According to a mean-field microkinetic model on rev-vdW-DF2 (worse than guessing on published processes), thermal ALD of TiSi2 on Si/Ti-terminated C54-TiSi2(131) (axes a < b < c) from Ti(N(CH3)2)2Cl2, then SiH3CH3 (doses: 10 Pa for 2 s then 100 Pa for 10 s, with 5 s purges) (remark: this model missed its lab check; growth from the precursor alone may be false; the model has no sink for the precursor's carbon, so any that stays limits growth; saturation is unsure, as dense layers rebuild the surface; no growth of TiSi2, with solid C favoured; that may be false, as this functional puts deposition too far uphill; not yet steady) has a net number of Si atoms deposited per unit area per cycle at 300 °C of 0.020 atoms/nm² and a net number of Ti atoms deposited per unit area per cycle at 300 °C of 0.010 atoms/nm².